Computed values

transition-state theory on HSE06-D3(BJ)//r²SCAN+rVV10 run on α-cristobalite SiO2(101) surface with 4.9 single silanol groups/nm², reaction O-SiH2(NMe2)* + NH3 → O-SiH2(NH2)* + HNMe2 (co-reactant's ligand exchange; following O-H* + SiH2(NMe2)2 → O-SiH2(NMe2)* + HNMe2; the grafted Si is bonded to one O of the surface), in-plane supercell area of 1.63 nm² (remark: r2SCAN+rVV10 missed its lab check on barriers; a higher saddle may lie on the way) finished: lg(k/s⁻¹) for passage over the barrier from the adsorbed state at 300 °C = 3.6, lg(k/s⁻¹) for passage over the barrier from the adsorbed state at 400 °C = 4.6
harmonic transition-state theory on optB88-vdW//rev-vdW-DF2 run on reaction HI* → H* + I* on Rh(111) precovered with 1.3 hfac per nm², 1.57 nm² cell, hfac: hexafluoroacetylacetonate (remark: the same calculation in rev-vdW-DF2 missed its lab check on clean surfaces' barriers; any barrier to entering the layer is left out; the saddle is mainly another motion than the bond's breaking) finished: log10(s_r) at 300 °C, with s_r the reactive sticking coefficient without blocking by the layer = 0.0
DFT-r2SCAN run on trigonal W2C [P-31m, trigonal], diffusion of interstitial Pt (remark: not checked against measurements) finished: barrier to migration parallel to the (001) plane = 1.68 eV, migration barrier in all three dimensions = 2.68 eV, transition-state solution energy of Pt, highest saddle, vs. elemental bulk Pt = 6.14 eV
HISS run on α-Al2O3 [R-3c], As on Al's site, net spin 0 μB at charge -2 and 1 μB at charge -3 (remark: one charge is never the lowest (negative U); such values missed their lab check) finished: E_abs for electron photoemission to the conduction band from q = -3 (vertical) = 3.26 eV, vertical emission energy for radiative hole capture at charge state -3 = 6.19 eV